Calculated properties

With r2SCAN, we obtain for Sr$_4$Ag$_2$Ga (space group R$\bar{3}$m) a Drude plasma frequency of 2.66 eV, an rms band velocity at the Fermi level of 3.89 ×10⁵ m/s, a bulk resistivity × electron mean free path of 29.9 ×10⁻¹⁶ Ω m², a lowest plasma frequency ω$_p$ of 2.63 eV, a highest plasma frequency ω$_p$ in any direction of 2.67 eV and a figure of merit ρλ along the optimal transport axis of 28.8 ×10⁻¹⁶ Ω m². Calculations on RbCuCoSe$_3$ (space group P2$_1$/m) with r2SCAN yield a Drude plasma frequency of 1.77 eV, an rms band velocity at the Fermi level of 2.22 ×10⁵ m/s, a bulk resistivity × electron mean free path of 38.6 ×10⁻¹⁶ Ω m², a lowest plasma frequency ω$_p$ of 0.34 eV, a highest plasma frequency ω$_p$ in any direction of 2.64 eV and a figure of merit ρλ along the optimal transport axis of 19.0 ×10⁻¹⁶ Ω m². Calculations on IrPdPt$_3$ (space group P$\bar{1}$) with r2SCAN yield a Drude plasma frequency of 4.41 eV, an rms band velocity at the Fermi level of 2.67 ×10⁵ m/s, a bulk resistivity × electron mean free path of 7.82 ×10⁻¹⁶ Ω m², a lowest plasma frequency ω$_p$ of 4.04 eV, a highest plasma frequency ω$_p$ in any direction of 4.76 eV and a figure of merit ρλ along the optimal transport axis of 6.98 ×10⁻¹⁶ Ω m². Calculations on Cu$_3$Ag$_2$Au$_2$ (space group C2/m) with r2SCAN yield a Drude plasma frequency of 7.55 eV, an rms band velocity at the Fermi level of 11.0 ×10⁵ m/s, a bulk resistivity × electron mean free path of 9.77 ×10⁻¹⁶ Ω m², a lowest plasma frequency ω$_p$ of 7.35 eV, a highest plasma frequency ω$_p$ in any direction of 7.70 eV and a figure of merit ρλ along the optimal transport axis of 9.26 ×10⁻¹⁶ Ω m². Calculations on CaAu$_{10}$Zn$_2$ (space group Fmmm) with r2SCAN yield a Drude plasma frequency of 5.31 eV, an rms band velocity at the Fermi level of 8.35 ×10⁵ m/s, a bulk resistivity × electron mean free path of 15.2 ×10⁻¹⁶ Ω m², a lowest plasma frequency ω$_p$ of 5.05 eV, a highest plasma frequency ω$_p$ in any direction of 5.51 eV and a figure of merit ρλ along the optimal transport axis of 13.5 ×10⁻¹⁶ Ω m². Calculations on CrCo$_5$ (space group C2/m) with r2SCAN yield a Drude plasma frequency of 4.89 eV, an rms band velocity at the Fermi level of 3.23 ×10⁵ m/s, a bulk resistivity × electron mean free path of 7.65 ×10⁻¹⁶ Ω m², a lowest plasma frequency ω$_p$ of 4.32 eV, a highest plasma frequency ω$_p$ in any direction of 5.22 eV and a figure of merit ρλ along the optimal transport axis of 6.58 ×10⁻¹⁶ Ω m². Calculations on Zr$_2$Ir$_3$Sn$_2$ (space group R3m) with r2SCAN yield a Drude plasma frequency of 1.86 eV, an rms band velocity at the Fermi level of 2.29 ×10⁵ m/s, a bulk resistivity × electron mean free path of 34.3 ×10⁻¹⁶ Ω m², a lowest plasma frequency ω$_p$ of 1.85 eV, a highest plasma frequency ω$_p$ in any direction of 1.87 eV and a figure of merit ρλ along the optimal transport axis of 34.1 ×10⁻¹⁶ Ω m². With r2SCAN, we obtain for CrMn$_6$Al$_5$ (space group Cmmm) a Drude plasma frequency of 2.65 eV, an rms band velocity at the Fermi level of 2.75 ×10⁵ m/s, a bulk resistivity × electron mean free path of 21.7 ×10⁻¹⁶ Ω m², a lowest plasma frequency ω$_p$ of 2.06 eV, a highest plasma frequency ω$_p$ in any direction of 3.08 eV and a figure of merit ρλ along the optimal transport axis of 18.3 ×10⁻¹⁶ Ω m². Calculations on CrAu$_{14}$In (space group Amm2) with r2SCAN yield a Drude plasma frequency of 5.49 eV, an rms band velocity at the Fermi level of 8.48 ×10⁵ m/s, a bulk resistivity × electron mean free path of 15.1 ×10⁻¹⁶ Ω m², a lowest plasma frequency ω$_p$ of 4.99 eV, a highest plasma frequency ω$_p$ in any direction of 5.92 eV and a figure of merit ρλ along the optimal transport axis of 13.3 ×10⁻¹⁶ Ω m². With r2SCAN, we obtain for TbRhSb (space group Pnma) a Drude plasma frequency of 3.52 eV, an rms band velocity at the Fermi level of 4.67 ×10⁵ m/s, a bulk resistivity × electron mean free path of 19.5 ×10⁻¹⁶ Ω m², a lowest plasma frequency ω$_p$ of 2.72 eV, a highest plasma frequency ω$_p$ in any direction of 4.45 eV and a figure of merit ρλ along the optimal transport axis of 12.0 ×10⁻¹⁶ Ω m². Calculations on RhGe13Si17P (space group Pm) with r2SCAN yield a Drude plasma frequency of 1.51 eV, an rms band velocity at the Fermi level of 6.37 ×10⁵ m/s, a bulk resistivity × electron mean free path of 147 ×10⁻¹⁶ Ω m², a lowest plasma frequency ω$_p$ of 0.02 eV, a highest plasma frequency ω$_p$ in any direction of 2.30 eV and a figure of merit ρλ along the optimal transport axis of 66.6 ×10⁻¹⁶ Ω m². With r2SCAN, we obtain for Zn2GaAl (space group P4/mmm) a Drude plasma frequency of 11.75 eV, an rms band velocity at the Fermi level of 16.7 ×10⁵ m/s, a bulk resistivity × electron mean free path of 6.14 ×10⁻¹⁶ Ω m², a lowest plasma frequency ω$_p$ of 11.29 eV, a highest plasma frequency ω$_p$ in any direction of 11.98 eV and a figure of merit ρλ along the optimal transport axis of 5.93 ×10⁻¹⁶ Ω m². With r2SCAN, we obtain for Zr$_3$PtC (space group Cmcm) a Drude plasma frequency of 2.94 eV, an rms band velocity at the Fermi level of 3.37 ×10⁵ m/s, a bulk resistivity × electron mean free path of 20.6 ×10⁻¹⁶ Ω m², a lowest plasma frequency ω$_p$ of 2.19 eV, a highest plasma frequency ω$_p$ in any direction of 3.75 eV and a figure of merit ρλ along the optimal transport axis of 13.1 ×10⁻¹⁶ Ω m². Calculations on CaRh$_6$Sb$_3$As (space group P$\bar{6}$m2) with r2SCAN yield a Drude plasma frequency of 3.12 eV, an rms band velocity at the Fermi level of 3.46 ×10⁵ m/s, a bulk resistivity × electron mean free path of 19.3 ×10⁻¹⁶ Ω m², a lowest plasma frequency ω$_p$ of 3.05 eV, a highest plasma frequency ω$_p$ in any direction of 3.16 eV and a figure of merit ρλ along the optimal transport axis of 19.1 ×10⁻¹⁶ Ω m². With r2SCAN, we obtain for Ni$_7$SnSb$_2$ (space group I4/mmm) a Drude plasma frequency of 3.62 eV, an rms band velocity at the Fermi level of 4.90 ×10⁵ m/s, a bulk resistivity × electron mean free path of 19.6 ×10⁻¹⁶ Ω m², a lowest plasma frequency ω$_p$ of 3.37 eV, a highest plasma frequency ω$_p$ in any direction of 4.08 eV and a figure of merit ρλ along the optimal transport axis of 16.0 ×10⁻¹⁶ Ω m². Calculations on YCu$_5$Ga$_2$ (space group Immm) with r2SCAN yield a Drude plasma frequency of 5.80 eV, an rms band velocity at the Fermi level of 7.16 ×10⁵ m/s, a bulk resistivity × electron mean free path of 10.9 ×10⁻¹⁶ Ω m², a lowest plasma frequency ω$_p$ of 5.41 eV, a highest plasma frequency ω$_p$ in any direction of 6.47 eV and a figure of merit ρλ along the optimal transport axis of 8.88 ×10⁻¹⁶ Ω m².